Computed values

Compound	System	Method	Remark	Result
Al(C2H5)2F adsorbed on Al-terminated Ni2Al3(10-11)	-	RPBE//rev-vdW-DF2	the same calculation in rev-vdW-DF2 missed its lab check	adsorption energy (negative if bound) -1.03 eV; formation energy (against Al(s), CH4(g), HF(g) and H2(g)) 0.91 eV
Al(CH3)3 adsorbed on Al-terminated RuAl(100) precovered with 5.6 Cl per nm²	1.07 nm² cell	rev-vdW-DF2	this method missed its lab check on clean surfaces; the search may have missed a lower arrangement of the layer	adsorption energy (negative if bound) -1.79 eV; change in adsorption energy from the clean surface (positive if weaker) -0.30 eV
methanol adsorbed on clean TaC(100)	non-dissociative adsorption, θ = 0.78 nm⁻²	RPBE	the same calculation in r2SCAN+rVV10 missed its lab check	adsorption energy (negative if bound) -0.31 eV
RuO4 adsorbed on bare hexagonal La2O3(0001)	non-dissociative adsorption, θ = 0.83 nm⁻²	ωB97M-V//r²SCAN+rVV10	not checked against measurements	adsorption energy (negative if bound) -0.92 eV
adsorbed Al(CH3)3 on Al-terminated Al3Ta(110) carrying 17.9 pre-adsorbed Ta per nm²	1.4 nm² of surface per periodic cell	rev-vdW-DF2	this method missed its lab check on clean surfaces; an adsorbed state may be short-lived; it may split as it lands	adsorption energy (negative if bound) -3.08 eV
MeOH adsorbed on diamond(111), with one H on each top C atom	non-dissociative adsorption, θ = 1.14 nm⁻²	r²SCAN+rVV10	not checked against measurements	adsorption energy (negative if bound) -0.20 eV
AlHMe2 adsorbed on bare monoclinic ZrO2(-111)	coverage 0.75 per nm², intact	ωB97M-V//r²SCAN+rVV10	not checked against measurements; counts from the monomer, though the vapour can be largely dimers	adsorption energy (negative if bound) -2.71 eV
aniline adsorbed on Si(111), with one OH on each top Si atom	non-dissociative adsorption, θ = 0.87 nm⁻²	r²SCAN+rVV10	not checked against measurements; an idealized termination	adsorption energy (negative if bound) -0.84 eV